First-principles data

MoOF4 adsorbed on a full inhibitor layer of butanethiol (bound by BuSH → C4H9* + S* + ½ H2; 2.7 per nm²), less one molecule per cell, on W (110), bare (1.48 nm² cell) was studied in transition-state theory on rev-vdW-DF2//r²SCAN+rVV10 (remark: not checked against measurements; with estimated vibrations), where its kB T² d ln k_des/dT for molecular desorption at 400 °C equals 3.39 eV, its common logarithm of k_des in s⁻¹ for the molecularly adsorbed species leaving intact at 250 °C equals -14.2, its common logarithm of k_des in s⁻¹ for the molecularly adsorbed species leaving intact at 400 °C equals -6.9 and its common logarithm of k_des in s⁻¹ for the molecularly adsorbed species leaving intact at 550 °C equals -2.3.
Bis(ethylcyclopentadienyl)ruthenium adsorbed on a full inhibitor layer of butyltrihydroxysilane (bound by Si(nBu)(OH)3 + NH2* → SiC4H11O3* + NH3; 3.4 per nm²), less one molecule per cell, on amorphous Si3N4 with 4.3 NH2 and 4.3 NH per nm² (1.16 nm² cell) was studied in transition-state theory on optB88-vdW//r²SCAN+rVV10 (remark: not checked against measurements; one patch of a glass that a learned potential made; the reference layer relaxed to a lower form; the slab has a lower form; with estimated vibrations), where its kB T² d ln k_des/dT for molecular desorption at 250 °C equals 1.52 eV, its common logarithm of k_des in s⁻¹ for the molecularly adsorbed species leaving intact at 150 °C equals 0.2, its common logarithm of k_des in s⁻¹ for the molecularly adsorbed species leaving intact at 250 °C equals 3.6 and its common logarithm of k_des in s⁻¹ for the molecularly adsorbed species leaving intact at 350 °C equals 6.0.